{"formula": "C₈H₁₁N₅O₃", "sg": "P1̄", "xc": "r2SCAN+rVV10", "average Bader volume per C atom [Å^3]": 7.0, "average Bader volume per H atom [Å^3]": 4.9, "average Bader volume per O atom [Å^3]": 17.1, "average Bader volume per N atom [Å^3]": 13.6}